Simulation summary

Formula  System  Theory  Remark  Result
α-cristobalite SiO2(101) at a single-silanol coverage of 4.9 groups/nm²  etch step (*O)3SiF + CF2(g) → (*O)2SiF-CF2-*O (CF2 inserting into the Si-O back bond), 1.63 nm² slab model  r2SCAN+rVV10  so low a frequency is only rough  lower limit on the imaginary-mode frequency νi at the saddle point 162 cm-1
clean (110) surface of tungsten  reaction Mo(cht)(CO)3 → Mo(cht)(CO)2* + CO* (Mo(cht)(CO)3 = tricarbonyl(cycloheptatriene)molybdenum), slab cell with a surface area of 1.13 nm²  r2SCAN+rVV10  -  lower bound on the saddle-point imaginary frequency 85 cm-1
hydrogen-covered germanium (001) 2×1 surface  reaction Si3H8(g) + H* → SiH3* + Si2H6(g) (exchange with a surface group; the molecule's Si atom gives one of its own H atoms to the leaving group, and takes the surface's) at a surface Ge atom, lateral cell area of 2.56 nm²  r2SCAN+rVV10  -  minimum possible magnitude of the imaginary frequency at the saddle point 72 cm-1
GaN(10-10), with one OH on each top Ga and one H on each top N  etch step *Ga + *OH + HF(g) + HF(g) → *Ga-F + HF(g) + H2O(g) (HF turning OH into H2O, with a second HF as the proton's relay), 0.99 nm² cell  r2SCAN+rVV10  the saddle covers only a later part of the step; so low a frequency is only rough  lower limit on the imaginary-mode frequency νi at the saddle point 73 cm-1
uncovered AlN (10-10) crystal face  etch step *AlCl2 + HCl(g) → *AlCl2-Cl + H (on 1 N) (HCl splitting its H-Cl bond; once the site has reacted with 2 HCl), 0.93 nm² slab model  r2SCAN+rVV10  the reference surface relaxed to a lower form; the saddle covers only a later part of the step; the site starts with other ligands than the equation's; so low a frequency is only rough  lower limit on the imaginary-mode frequency νi at the saddle point 59 cm-1
amorphous-phase InGaZnO4 with a clean, unfunctionalized surface  etch step *GaBr2 + HBr(g) → *GaBr2-Br + H (on 1 Br) (HBr splitting its H-Br bond; once the site has reacted with 2 HBr), at a site with one Ga that starts bonded to O at 1.86, O at 1.96, O at 2.01, O at 2.03 and Br at 2.36 Å, 1.16 nm² cell  r2SCAN+rVV10  one patch of a glass that a learned potential made; the path only exchanges a proton, and ends with the molecule whole; the reference surface relaxed to a lower form; the site starts with other ligands than the equation's; so low a frequency is only rough  lower limit on the imaginary-mode frequency νi at the saddle point 29 cm-1
otherwise Cl-covered Si(001)-2×1  reaction AlCl3(g) → AlCl2* + Cl* (dissociative adsorption) at the two atoms of one dimer (bare Si and bare Si), 2.36 nm² cell  r2SCAN+rVV10  so low a frequency is only rough  lower limit on νi of the TS imaginary mode 62 cm-1
otherwise H-covered 4H-SiC(000-1)  reaction H(g) + SiH3* → SiH2* + H2(g) (abstraction by a radical) at a surface C atom, a neighbouring C bears H, 0.98 nm² cell  r2SCAN+rVV10  the saddle may be that of another motion; so low a frequency is only rough  lower limit on νi of the TS imaginary mode 118 cm-1
amorphous Si2N2O with 1.7 NH2, 3.4 OH and 3.4 NH per nm²  etch step (*NH)2(*O)SiF + HF(g) + HF(g) → (*NH)(*O)SiF2 + *NH2 + HF(g) (HF breaking the Si-N back bond, with a second HF as the proton's relay), at the Si that starts bonded to F at 1.59, O at 1.64, N at 1.69 and N at 1.71 Å, whose 1.71 Å bond breaks, 1.18 nm² cell  r2SCAN+rVV10  one patch of a glass that a learned potential made; one site of one small amorphous model; the saddle covers only a later part of the step; the saddle covers only part of the step; the surface is metastable, as it has a lower form; so low a frequency is only rough  lower limit on the imaginary-mode frequency νi at the saddle point 152 cm-1
clean InP (110)  reaction Zn (adatom) + In (top layer) → Zn (top layer) + In (adatom) (an adatom's exchange into the top layer), lateral cell area of 1.47 nm²  r2SCAN+rVV10  -  minimum possible magnitude of the imaginary frequency at the saddle point 65 cm-1
clean GaN (10-10)  reaction Be (adatom) + Ga (top layer) → Be (top layer) + Ga (adatom) (an adatom's exchange into the top layer), lateral cell area of 1.32 nm²  r2SCAN+rVV10  -  minimum possible magnitude of the imaginary frequency at the saddle point 170 cm-1
amorphous MoO3 surface bearing 4.1 OH groups per square nanometer, a model of the native oxide on Mo metal  reaction Ru(C6H6)(chd) → C12H13Ru* + H* (by C-H scission; Ru(C6H6)(chd) = (benzene)(1,3-cyclohexadiene)ruthenium), slab cell with a surface area of 1.46 nm²  r2SCAN+rVV10  its electronic state is in doubt; one patch of a glass that a learned potential made  lower bound on the saddle-point imaginary frequency 1283 cm-1